| formula | space group | system | method | remark | result |
|---|---|---|---|---|---|
| a shorted capacitor of polar (Pca21) ZrO2 (111) between Ni(111) electrodes | - | 6 cation planes thick, fcc Ni strained to fit the film, abrupt single-domain model, polarization counted from cubic fluorite | r2SCAN+rVV10 | the same calculation in HSE06 missed its lab check | electron injection barrier at the electrode from which the polarization points away 1.38 eV; electron injection barrier at the electrode to which the polarization points 1.49 eV; φBp at the interface where P points from the electrode into the film 3.00 eV; hole Schottky barrier height with polarization pointing toward the interface 2.89 eV |
| porous OSG (SiCOH) with CH3/Si = 2/3 (Si27C18O45H54 cell) | - | reaction Si-O + NH3 → Si-NH2 + H-O of one molecule with one Si-O bond, site selected as typical, Si–O distance 1.62 Å, first shell of 3 O and 1 C for the attacked Si and 2 Si for the leaving O, Si–O–Si = 141° | PBE0-D3(BJ) on r2SCAN+rVV10 geometries | barely checked against measurements; the glass is a bond-switching model; probably about 0.2 eV too low, to judge by coupled cluster on molecules | TS energy (relative to the isolated molecule and bare glass) 1.62 eV; Ea (from the molecule's lowest state next to the bond) 1.91 eV |
| fluorinated monoclinic HfO2(-111), with 18.3 F per nm² | - | surface Hf atom (bonded to 3 O and 4 F, and to Cl of the adsorbate; 1.8 Å below the adsorbate-free surface's top heavy atom) beside intact adsorbed HfCl4, coverage 0.76 per nm² | r2SCAN on r2SCAN+rVV10 geometries | the surface is metastable, as it has a lower form; partly dissociated, with a bond stretched by over 18%; a bond of the surface opens; less sure, as electrons probably drifted into a level that the hole pulls down | atoms-in-molecules (AIM) charge on Hf with the core vacancy present and its charge counted 2.83 e |
| pseudomorphic Os film on Rh(110) | - | - | r2SCAN+rVV10 | - | εxx = εyy relative to fcc (110) at equal atomic volume (positive = tension) -0.8 % |
| monoclinic ZrO2 | P21/c | C on O's site next to interstitial H, in its lowest form at each charge | DD-r2SCAN | not checked against measurements | relaxation volume for q = -1, EF at the VBM 8.8 Å3; relaxation volume of the defect with charge -1, electron chemical potential at the CBM 8.5 Å3; dΔE_f/dε for (001) in-plane biaxial strain (positive in tension), q = -1, εF = 0 at the VBM -123 meV/%; linear coefficient of E_f(ε) for uniaxial stress in the [100] direction, ε > 0 in tension, charge state -1, εF at the VBM -80 meV/% |
| chlorine substituting for oxygen in amorphous indium gallium zinc oxide (In:Ga:Zn = 1:2:1) | - | on O site, pre-defect bond distances to Ga/Zn/In = 1.85/1.94/2.27 Å | HISS | a learned potential made the glass; not checked against measurements; one site in one model | (+1/-1) CTL below the CBM -0.46 eV |
| hydroxylated α-Al2O3 (0001) facet with bridge-bonded OH at a surface concentration of 15.3/nm² | - | Cl atom (in Cl2P; bonded to P; accepting an H bond from O; one of 2 alike) of reacted PCl3 (split into Cl2P (on O) and HCl (with H from the slab, with no bond to the surface)), coverage = 0.73/nm2 | PBEsol ΔSCF on r2SCAN+rVV10 geometries | not checked against measurements; other products may be lower | Cl 2p3/2 BE shift (reference: Cl attached to P in PCl3 vapor) -2.80 eV |
| gaseous Mo(CO)4(NMe3) | - | name: tetracarbonyl(trimethylamine)molybdenum | binary-encounter-Bethe (BEB) theory on Hartree-Fock orbitals with an ωB97M-V threshold | not checked against measurements; Hartree-Fock's electronic state may differ from DFT's | Maxwellian EII rate coefficient at kT_e = 2 eV 1.6e-15 m³/s; Maxwellian EII rate coefficient at kT_e = 3 eV 7.9e-15 m³/s; Maxwellian EII rate coefficient at kT_e = 5 eV 3.8e-14 m³/s; Maxwellian EII rate coefficient at kT_e = 10 eV 1.7e-13 m³/s |
| amorphous InGaZnO4 with a surface OH density of 6.9 nm⁻² | - | surface O atom (bonded to 2 Zn, and to Si of the adsorbate; accepting an H bond from O; 0.8 Å below the adsorbate-free surface's top heavy atom) beside intact adsorbed SiF4, coverage = 0.86/nm2 | r2SCAN on r2SCAN+rVV10 geometries | one small patch, and a learned potential made the glass; the surface is metastable, as it has a lower form; a bond of the surface opens | ground-state q_Bader(O) -1.46 e; atoms-in-molecules (AIM) charge on O with the core vacancy present and its charge counted -0.87 e |
| oxygen at the [1-10] tilt Σ3 (112) symmetric coincidence-site-lattice grain boundary in BCC W | - | A = 0.74 nm² per solute | GGA-PBEsol | only its sign in r2SCAN was checked against measurements | ΔW_sep per solute atom (Rice-Wang), as-cleaved solute site, negative for embrittlement -3.53 eV |
| fragmentation pathway [CHF2]⁺ → CHF + [F]⁺ (gas phase) | - | - | ωB97M-V//ωB97X-D3(BJ) | not checked against measurements | 0 K dissociation energy 13.62 eV |
| Si(100)(2×1) with 0.5 ML OH and 0.5 ML H paired on each dimer, with OH confined to one side of the row | - | Mo atom (in Cl2MoO2; bonded to 2 O and 2 Cl, and to Si of the surface) of reacted MoO2Cl2 (inserted into a surface Si-Si bond), coverage = 0.85/nm2 | PBEsol ΔSCF on r2SCAN+rVV10 geometries | its lab check passed, but had no case like this; its calibration, in a metal, may not carry over; other products may be lower; less sure, as electrons probably drifted into a level that the hole pulls down; functionals disagree widely; less sure for a transition metal in a compound | Mo 3d5/2 BE (vs. E_vac of the adsorbate-free surface, one-point calibration to experiment) 234.53 eV |